- step in which adsorbed CCHCH2CCCH2CHC and adsorbed O react to give adsorbed CCHCH2CCCHCHC and adsorbed OH on Ir(211): RPBE//rev-vdW-DF2 (remark: not checked against measurements) surface reaction energy ΔE, each adsorbate in its own cell -0.49 eV
- reaction Ru(cyclo[C(C(CH3)2)CHCHC(CH3)CHCH])(chd)* → Ru(chd)* + cyclo[C(C(CH3)2)CHCHC(CH3)CHCH]* on Ru(0001), chd: 1,3-cyclohexadiene: optB88-vdW//rev-vdW-DF2 (remark: this method puts whole depositions too far uphill; a bond is so stretched that an adsorbate may be little more than its pieces) surface reaction energy ΔE, each adsorbate in its own cell -0.98 eV
- amorphous Ta2O5 with 4.7 OH/nm², reaction O-H* + Ru(EtCp)2 → O-Ru(EtCp)* + EtCpH (Ru(EtCp)2 = bis(ethylcyclopentadienyl)ruthenium) at a full inhibitor layer of acetylacetone (enol) (bound by Hacac + OH* → C5H7O2* + H2O; 3.1 per nm²), lateral cell area: 1.27 nm²: optB88-vdW//r2SCAN+rVV10 (remark: not checked against measurements; one patch of a glass that a learned potential made; the slab has a lower form) reaction energy from the separated reactants to the adsorbed products 0.58 eV, reaction energy from the separated reactants to the separated products 1.14 eV
- RuAl(110) with 4.0 Cl per nm² on its terrace, etch step *AlCl + *Cl → AlCl2(g) (the Al is an adatom, and takes Cl from the terrace), lateral cell area of 1.00 nm²: RPBE//r2SCAN+rVV10 (remark: not checked against measurements; its electronic state is in doubt; r2SCAN+rVV10's magnetism here may be an artefact; the open-shell product is less sure) ΔE to the separated products 2.71 eV, energy to desorb the gaseous product 2.67 eV, desorption energy of the gaseous product relative to its most stable adsorbed state found 2.65 eV
- amorphous Si3N4 with 4.3 NH2 and 4.3 NH per nm², reaction [C2H3O2]* + MoO2Br2 → Br* + [C2H3O2]MoO2Br at a full inhibitor layer of acetic acid (bound by AcOH + NH2* → C2H3O2* + NH3; 4.3 per nm²), less one molecule per cell,, 1.16 nm² cell: rev-vdW-DF2//r2SCAN+rVV10 (remark: not checked against measurements; its edge-sharing tetrahedra may be unusually reactive; one patch of a glass that a learned potential made; the slab has a lower form) reaction energy from the separated reactants to the separated products 0.38 eV
- Al(CH3CH(CH2)CH3)3* + CoCl2* → Al(CH3CH(CH2)CH3)3Cl* + CoCl* on the Al/Co-terminated CoAl(110) surface: optB88-vdW//rev-vdW-DF2 (remark: this method puts whole depositions too far uphill; the program warned about an electronic state) surface reaction energy ΔE, each adsorbate in its own cell -0.19 eV
- SiH3Br_ads → SiH2Br_ads + H_ads on silicon-terminated NbSi2(10-12): rev-vdW-DF2 (remark: not checked against measurements) surface reaction energy ΔE, each adsorbate in its own cell -0.54 eV
- step in which adsorbed CH3CH(CH3)NC(CH3)NC(CH2)CH3 and adsorbed O react to give adsorbed CH3CH(CH3)NC(CH3)NC(CH2)CH2 and adsorbed OH on Cu(111): rev-vdW-DF2 (remark: not checked against measurements) surface reaction energy ΔE, each adsorbate in its own cell -0.24 eV
- dissociation step *CHC(CH)OH → *CHCOH + *CH on the (111) facet of Ni: rev-vdW-DF2 (remark: not checked against measurements) surface reaction energy ΔE, each adsorbate in its own cell -0.18 eV
- the reaction MoNI3* → MoI3* + N* on Mo/N-terminated β-Mo2N(001): rev-vdW-DF2 (remark: this method puts whole depositions too far uphill; the program warned about an electronic state) surface reaction energy ΔE, each adsorbate in its own cell 0.56 eV
- reaction NH* + O* → OH* + N* on Si-terminated ZrSi2(021) (axes c < a < b): RPBE//rev-vdW-DF2 (remark: not checked against measurements) surface reaction energy ΔE, each adsorbate in its own cell 0.60 eV
- Si(100)-(2×1), with one H on each dimer atom, etch step (*Ge)2(*GeH)SiH + H(g) → (*Ge)2SiH2 + *GeH• (H• breaking the Si-Ge dimer bond, from the Si side; Ge in place of three of the site's Si neighbours), 1.18 nm² cell: HSE06-D3(BJ)//r2SCAN+rVV10 with a ωB97M-V cluster correction (remark: not checked against measurements) E(product) − E(separated reactants) -1.49 eV
- bare molybdenum(110), reaction SiMe2(NMe2)2 → C6H17N2Si* + H* (by C-H scission; SiMe2(NMe2)2 = bis(dimethylamino)dimethylsilane), lateral cell area: 1.12 nm²: RPBE//r2SCAN+rVV10 (remark: not checked against measurements) ΔE_rxn (separated reactants → adsorbed products, surface annealed) 0.00 eV
- reaction AlH2(Me-amd)* → AlH(Me-amd)* + H* on Al/Rh-terminated RhAl(110), Me-amd: N,N'-dimethylacetamidinate: r2SCAN+rVV10//rev-vdW-DF2 (remark: this method puts whole depositions too far uphill) surface reaction energy ΔE, each adsorbate in its own cell -0.03 eV
- surface reaction Al(CH3CH(CH2)CH3)2(ads) + TiI4(ads) → Al(CH3CH(CH2)CH3)2I(ads) + TiI3(ads) on Al-terminated γ-TiAl(110): r2SCAN+rVV10//rev-vdW-DF2 (remark: this method puts whole depositions too far uphill; the energy of spin polarization is rev-vdW-DF2's; an adsorbed state has a lower form, perhaps behind a barrier; the slab's lower magnetic state isn't used) surface reaction energy ΔE, each adsorbate in its own cell -1.57 eV
- dissociation of adsorbed CH3CH(CH3)NCHCHNC(CH3)CH3 into adsorbed CH3CH(CH3)NCHCHNC(CH2)CH3 and H on the Al/Ni-terminated NiAl(110) surface: rev-vdW-DF2 (remark: not checked against measurements) surface reaction energy ΔE, each adsorbate in its own cell 0.19 eV
- organosilicate glass (SiCOH) with CH3/Si = 1/3 (Si30C10O55H30 model), reaction Si-CH3 + HCl → Si-Cl + CH4 of one molecule with one Si-CH3 bond, lowest obtained in a survey of bonds of the same type: rev-vdW-DF2 on r2SCAN+rVV10 geometries (remark: the same calculation in r2SCAN+rVV10 missed its lab check on reaction energies; the glass is a bond-switching model) overall reaction energy from the separated molecule and glass to the reacted glass and gaseous by-product (negative if exothermic) -0.95 eV
- amorphous WO3 with 4.1 × 10¹⁴ OH/cm² (model of W native oxide), reaction OH* + aniline → NHPh* + H2O, lateral cell area: 1.46 nm²: optB88-vdW//r2SCAN+rVV10 (remark: not checked against measurements; one patch of a glass that a learned potential made) reaction energy from the separated reactants to the separated products -0.13 eV, overall reaction energy, separated reactants to separated products (annealed surface) -0.23 eV
- amorphous Si30B8O72 (borosilicate glass, 4 B : 15 Si), reaction B-O + H2O → B-OH + H-O of one molecule with one B-O bond, scissile bond of 1.37 Å chosen to give a low-energy product, attacked B center 3-fold coordinated by O, departing O 2-fold by B with a bond angle of 130°: r2SCAN+rVV10 (remark: this method missed its lab check on reaction energies; the glass is a bond-switching model) energy of reaction from the separated gas molecule and glass, negative when energetically favored -0.87 eV
- the reaction WO2F* → WO2* + F* on W(110): r2SCAN+rVV10//rev-vdW-DF2 (remark: this method puts whole depositions too far uphill) surface reaction energy ΔE, each adsorbate in its own cell 0.18 eV
- the reaction PH* → H* + P* on Si-terminated IrSi(011) (axes b < a < c): optB88-vdW//rev-vdW-DF2 (remark: not checked against measurements) surface reaction energy ΔE, each adsorbate in its own cell 0.24 eV
- bare platinum(111), reaction HfCpCl3 → HfCl3* + C5H5* (HfCpCl3 = trichloro(cyclopentadienyl)hafnium), lateral cell area: 1.07 nm²: RPBE//r2SCAN+rVV10 (remark: not checked against measurements; its electronic state is in doubt) reaction energy from the separated reactants to the adsorbed products -0.57 eV
- noncrystalline TiO2 having OH at an areal density of 4.1 per nm², plus the surface species produced by Ru(dmbd)(CO)3 → Ru(dmbd)(CO)2* + CO, reaction Ru(dmbd)(CO)2* + H2 → Ru(dmbd)(CO)(H2)* + CO, lateral cell area: 1.46 nm²: HSE06-D3(BJ)//r2SCAN+rVV10 (remark: not checked against measurements; one patch of a glass that a learned potential made) reaction energy from the separated reactants to the adsorbed products 1.12 eV, reaction energy from the separated reactants to the separated products 1.32 eV, ΔE_des (gaseous product) 0.19 eV
- otherwise clean Si(001)-2×1, with one P atom in the nearest like top site that isn't bonded to the site, reaction SiH2* → SiH* + H* (decomposition of an adsorbed fragment; the group's H moves to a surface Si atom that is bonded to its site) bridging neighbouring atoms of two dimers in one row (Si and Si), 2.36 nm² cell: r2SCAN+rVV10 (remark: not checked against measurements) E_rxn to the product, at the best site located -0.36 eV